r2SCAN+rVV10//rev-vdW-DF2 gives AlH2Cp adsorbed on Al/Cu-terminated η2-CuAl(001) (axes b < c < a) (remark: the same calculation in rev-vdW-DF2 missed its lab check on binding energies) a harmonic ΔG$_{ads}$ at 200 °C, 10 Pa of -1.03 eV, a harmonic ΔG$_{ads}$ at 300 °C, 10 Pa of -0.76 eV and a harmonic ΔG$_{ads}$ at 400 °C, 10 Pa of -0.49 eV.
optB88-vdW//rev-vdW-DF2 predicts that surface-bound AlH$_2$(CH$_2$CHCH$_2$) on aluminum-terminated Ni$_2$Al$_3$(10-11) (remark: the same calculation in rev-vdW-DF2 missed its lab check on binding energies) has a harmonic ΔG$_{ads}$ at 200 °C, 10 Pa of -1.17 eV, a harmonic ΔG$_{ads}$ at 300 °C, 10 Pa of -0.87 eV and a harmonic ΔG$_{ads}$ at 400 °C, 10 Pa of -0.56 eV.
r2SCAN+rVV10//rev-vdW-DF2 gives CH$_3$NCHC(CH$_2$)OH/NiSi(010) (Ni/Si-terminated, axis convention b < a < c) (remark: the same calculation in rev-vdW-DF2 missed its lab check on binding energies) a harmonic ΔG$_{ads}$ at 200 °C, 10 Pa of -1.75 eV, a harmonic ΔG$_{ads}$ at 300 °C, 10 Pa of -1.45 eV and a harmonic ΔG$_{ads}$ at 400 °C, 10 Pa of -1.14 eV.
rev-vdW-DF2 gives N(CH$_3$)$_3$ adsorbed on Al/Cu-terminated θ-CuAl$_2$ (101) slab (remark: this method missed its lab check on binding energies) a harmonic ΔG$_{ads}$ at 200 °C, 10 Pa of 0.23 eV, a harmonic ΔG$_{ads}$ at 300 °C, 10 Pa of 0.47 eV and a harmonic ΔG$_{ads}$ at 400 °C, 10 Pa of 0.71 eV.